First-principles data

Li2PdBr6 (P-31m, no. 162), neutral Li vacancy (V_Li), 27-atom cell; HSE06+D3(BJ); calculated largest spacing between adjacent energy levels near the Fermi level 1.570 eV; calculated E_gap (HOMO-LUMO) 0.000 eV; net magnetic moment of the simulation cell (spin only) 1 μB; largest on-site spin moment 0.126 μB
Zn4STe3 (Cm, no. 8); LDA (VWN); calculated largest spacing between adjacent energy levels near the Fermi level 0.610 eV; calculated E_gap (HOMO-LUMO) 0.610 eV
Au2ZnAt4 (P-42m, no. 111); PBE0; calculated largest spacing between adjacent energy levels near the Fermi level 1.724 eV; calculated E_gap (HOMO-LUMO) 1.724 eV
Sr2H3NO6 (P-62m, no. 189), Si replacing N (Si_N), 25% Si; r²SCAN+D3(BJ); calculated largest spacing between adjacent energy levels near the Fermi level 3.263 eV; calculated E_gap (HOMO-LUMO) 0.000 eV